Calculated properties

We ran rev-vdW-DF2//r²SCAN+rVV10 on the etch step *AuCl + *Cl → AuCl2(g) (the Au is an adatom, and takes Cl from the terrace) on Cl-covered Au(111) (3.4 Cl atoms per nm² on the terrace) (1.16 nm² cell) (remark: not checked against measurements; the saddle may be that of another motion) and found that its activation barrier is 0.10 eV and its reverse barrier (from the adsorbed products) is 0.70 eV. When the band of the bend of OH bonded to Si (3 modes per cell) at the reacting site before the step O-H* + SiMe3(NMe2) → O-SiMe3* + HNMe2 on 4H-SiC(0001), with one OH on each top Si atom (1.0 nm² cell) is calculated with rev-vdW-DF2 (remark: not checked against measurements; an idealized termination), the infrared intensity (per cell, field normal to the surface) is 95 km/mol. When the reaction Ru(tmm)(CO)3 → Ru(tmm)(CO)2* + CO* (Ru(tmm)(CO)3 = tricarbonyl(trimethylenemethane)ruthenium) on clean W(110) surface (1.13 nm² cell) is calculated with r²SCAN+rVV10 (remark: not checked against measurements), the reaction energy (from the separated reactants to the adsorbed products, with the surface annealed) is -6.37 eV. We ran r²SCAN+rVV10 on the band of the symmetric N-C stretch of CH3 bonded to N (mixed with the rock of CH3 bonded to N; 3 modes per cell) at the reacting site after the step O-H* + Hf(NMe2)4 → O-Hf(NMe2)3* + HNMe2 on Ge(100)-(2×1), with one OH and one H on each dimer, and every OH on the same side of the row (1.3 nm² cell) (remark: the product may have lower forms) and found that its harmonic wavenumber of the band's lowest mode is 948 cm-1 and its harmonic wavenumber of the band's highest mode is 983 cm-1. We ran r²SCAN+rVV10 on the etch step (*Si)2GeF2 + HF(g) → (*Si)GeF3 + *SiH (HF breaking the Ge-Si back bond; once the site has reacted with 1 F2) on Si$_{0.5}$Ge$_{0.5}$(100)-(2×1) with its dimer atoms each bearing one F (at a site where one Ge atom starts bonded to F at 1.72, F at 1.77, Si at 2.39, Si at 2.40 Å, 1.22 nm² cell) (remark: one random arrangement of the alloy) and found that its Ge-F distance at the transition state (a bond that the reaction forms) is 1.92 Å, its Si-H distance at the transition state (a bond that the reaction forms) is 1.83 Å, its F-H distance at the transition state (a bond that the reaction breaks) is 1.14 Å, its Ge-Si distance at the transition state (a bond that the reaction breaks) is 3.01 Å and its lower bound on the transition state's imaginary frequency is 748 cm-1. We ran LDA on r²SCAN+rVV10 geometries on a shorted capacitor of tetragonal (P4mm) KNbO3 (001) between Al(001) electrodes (17 cation planes thick, ending in NbO2, fcc Al strained to fit the film, abrupt single-domain model) (remark: the same calculation in r2SCAN+rVV10 missed its lab check; sensitive to the k-mesh; carriers spilled into the film in r2SCAN+rVV10, so barriers and fields reflect a pinned band edge, not the interface; includes any change in the interface's bonding) and found that its change in the electron barrier on polarization switching (pointing away from the electrode minus toward it) is -0.03 eV. When a Cl atom (in Cl4W; bonded to W, and to 2 Mo of the surface) of the adsorbed product of the step WCl5 → WCl4* + Cl* on clean Mo(110) surface (coverage 0.89 per nm²) is calculated with r²SCAN+rVV10 (remark: the product may have lower forms), the bond length Cl-W is 2.54 Å, the shortest bond length Cl-Mo (to the surface) is 2.56 Å, the longest bond length Cl-Mo (to the surface) is 2.76 Å and the height above the adsorbate-free surface's top heavy atom is 2.3 Å. We ran r²SCAN+rVV10 on an isolated slab with 5 metal-atom layers built from bulk antipolar Pbca ZrO$_{2}$ in the (210) orientation (indexed on a 10.1 × 5.3 × 5.1 Å cell, bare) (remark: this method missed its lab check) and found that its change from the bulk in the spacing between cation layers 1 and 2 (counted from the face with the higher vacuum level) is -9.9 %, its change from the bulk in the spacing between cation layers 2 and 3 (counted from the face with the higher vacuum level) is 3.4 %, its change from the bulk in the spacing between cation layers 3 and 4 (counted from the face with the higher vacuum level) is 5.9 % and its change from the bulk in the spacing between cation layers 4 and 5 (counted from the face with the higher vacuum level) is -15.9 %. We ran HSE06 on r²SCAN+rVV10 geometries on Si-doped polar orthorhombic ZrO$_{2}$ (Pca2₁) with Si on 6.25% of cation sites (clamped to the polar phase's (111) plane at 0% biaxial strain, in its own lowest orientation, one quasi-random Zr30Si2O64 cell) (remark: not checked against measurements) and found that its computed band gap (counting any defect levels) is 5.42 eV. When a 5-layer stack of MoS2 in AbA CaC BcB AbA BaB stacking (sites lettered from the bottom, anions in capitals) is calculated with rev-vdW-DF2 (remark: not checked against measurements), the valence band maximum relative to the vacuum above is -5.433 eV and the conduction band minimum relative to the vacuum above is -4.544 eV. We ran HSE06 + Boltzmann transport with a constant mean free path on Hf1 Sb2 (P4/nmm) (r2SCAN structure) (remark: the same calculation in r2SCAN missed its lab check; may not be converged; so anisotropic that a polycrystal's value can lie far from the mean) and found that its ordinary weak-field Hall coefficient at 295 K (negative if electron-like) (field along a) is 4.68 ×10⁻¹⁰ m³/C, its ordinary weak-field Hall coefficient at 295 K (negative if electron-like) (field along c) is 2.65 ×10⁻¹⁰ m³/C and its ordinary weak-field Hall coefficient at 295 K (negative if electron-like) (averaged over directions) is 4.00 ×10⁻¹⁰ m³/C. When the etch step (*Si)3Si(CH3) + HCl(g) → (*Si)2SiCl(CH3) + *SiH (HCl breaking the Si-Si back bond) on CH$_{3}$/Si(111) at 1 ML coverage (one CH$_{3}$ on every topmost Si) (1.15 nm² cell) is calculated with HSE06-D3(BJ)//r²SCAN+rVV10 with a CCSD(T) cluster correction (remark: not checked against measurements), the adsorption energy before reaction (negative if bound) is -0.13 eV and the reaction energy (from the separated reactants to the product) is 1.01 eV. When the Σ17 (530)[001] symmetric tilt grain boundary in CsCl-type RuAl is calculated with r²SCAN (remark: not checked against measurements), the grain boundary energy is 1.471 J/m² and the excess volume per area is 0.23 Å. We ran rev-vdW-DF2 on the reaction Zn(C2H5)2(g) + 1/2 [RhCl(CO)2]2(g) → Rh(s) + Zn(C2H5)Cl(g) + 1/2 C2H4(g) + 1/2 C2H6(g) + 2 CO(g) (remark: this method missed its lab check, putting depositions too far uphill) and found that its electronic reaction energy is 0.64 eV, its reaction free energy with each gas at 1 bar (200 °C) is -1.17 eV, its reaction free energy with each gas at 1 bar (300 °C) is -1.51 eV and its reaction free energy with each gas at 1 bar (400 °C) is -1.85 eV. When Cl on O's site next to a vacancy of O in α-Al2O3 (R-3c) (charge 0, spin 1/2, about C1 symmetry, nucleus: Cl with 4 Al at 2.17 to 2.33 Å, part of the defect, 2.27 Å from the atom with the most spin) is calculated with r²SCAN on HSE06 geometries, the quadrupole coupling eQVzz/h of ³⁵Cl is 14.8 MHz and the net spin on the atom (in its Voronoi cell) is 0.020 electrons. We ran r²SCAN on a Ga atom (bonded to 4 O; 3.35 Å from the defect) at interstitial H (charge -1; as H on metal; nearest metals In at 1.7 Å, Ga at 2.5 Å, Ga at 2.6 Å, Zn at 3.2 Å and Ga at 3.3 Å) in amorphous 2:2:1 indium-gallium-zinc oxide (remark: not checked against measurements; a learned potential made the glass; usually not the lowest form at this charge; includes a lasting rearrangement of the glass; without the cell's charged background, about 0.2 eV higher per unit of positive charge; with the core hole its sign may differ) and found that its initial-state Ga 1s binding-energy shift (relative to its element's mean in the defect-free film) is -0.33 eV and its initial-state Ga 1s binding-energy shift (relative to the same atom without the defect) is -0.09 eV.